First-principles data

When AlPtRuTi(110) (space group P4mm) (11.1 Å thick film) is calculated with r²SCAN, the vacuum work function is 4.57 eV.
When Pb substituting for Y in YB6 (space group Pm-3m) (1 in 8) is calculated with LDA, the density of states within about 0.4 eV of the Fermi energy is 0.126 states/eV per atom.
We ran PBEsol on Mo4W8V(0001) (space group R-3m) (11.7 Å thick film) and found that its vacuum work function is 4.09 eV.
We ran r2SCAN+rVV10 on CuAgCo2(11-20) (space group R3m) (5.2 Å thick film) and found that its vacuum work function is 4.36 eV.
When neutral V_{Mn} in MnTe2 (manganese ditelluride) (space group Cmcm) (24 atoms per supercell) is calculated with rVV10, the mean outward displacement of first-shell atoms from the defect site is -0.118 Å and the maximum host-atom displacement is 0.195 Å.
We ran HSE06 on LiNa4I5 (space group Immm) and found that its calculated direct band gap is 4.695 eV.
When neutral V_{Y} in Cu2YAs2 (space group P-3m1) (30 atoms per supercell) is calculated with rev-vdW-DF2, the density of states within about 0.4 eV of the Fermi energy is 0.519 states/eV per atom.
We ran PBEsol on neutral Zr_{i} in In5IrZr (space group P4/mmm) (28-atom cell, μi = μi(pure element)) and found that its formation energy E_f is 0.92 eV.
We ran r²SCAN on Si_{Ge} in Pd3BaGe (space group Imma) (on 1 of 6 sublattice sites) and found that its density of states within about 0.4 eV of the Fermi energy is 0.396 states/eV per atom.
We ran MS-B86bl on In_{Hg} in AlHgSCl (space group P3m1) (on 1 of 9 sublattice sites) and found that its calculated maximum gap around the Fermi energy is 1.507 eV and its calculated electronic gap between occupied and empty levels is 0.000 eV.
We ran AM05 on a neutral Zn interstitial in LaZnHfAs3 (space group P21/m) (24-atom cell) and found that its density of states within about 0.4 eV of the Fermi energy is 0.255 states/eV per atom.
When GaZnBa(11-20) (space group P63/mmc) (6.5 Å thick film) is calculated with rev-vdW-DF2, the vacuum work function is 3.12 eV.